First-principles data

* InGaZnO₄ with an amorphous structure, Zn atom (bonded to 5 O; to 4 O without the defect; 3.70 Å from the defect) at interstitial H (charge -1; as H on metal; nearest metals In at 1.9 Å, Zn at 2.1 Å, Ga at 2.1 Å, Zn at 2.3 Å and In at 3.1 Å): DFT-r2SCAN (remark: such values missed their lab check; a learned potential made the glass; usually not the lowest form at this charge) zinc-67 quadrupolar coupling C_Q -23.1 MHz, electric-field-gradient (EFG) asymmetry η 0.55